Compound	Symmetry	Case	Functional	Formation energy per atom [eV atom⁻¹]	experiment
potassium tetrafluoroberyllate	Fddd	-	r2SCAN	-3.28	-
barium cadmium niobate	P-3m1	-	r2SCAN	-2.97	-
AuMnTe2	I-42d	-	r2SCAN	-0.24	-
Fr2LiOs(CN)6	Fm-3m	-	r2SCAN+rVV10	-0.21	-
Na3CuC4	R32	-	r2SCAN	0.25	-
SnNbO3	P-1	-	r2SCAN+rVV10	-2.23	-
lithium triborate	P1	-	r2SCAN+D4	-2.54	LiB3O5 (orthorhombic, Pna21): formation enthalpy -2335.9 kJ/mol (298 K)
BiNaTeSe	P3m1	non-spin-polarized	r2SCAN+rVV10	-0.73	-
CdC2O5	C2	-	r2SCAN	-1.34	-
Fe2Tl7F11	Amm2	-	r2SCAN+U	-2.07	-
HgOs	P4/mmm	-	r2SCAN	1.15	-
BeLi2Cl4	Ama2	-	PBE	-1.65	BeLi2Cl4 (phase not stated): formation enthalpy -1320 kJ/mol (298 K)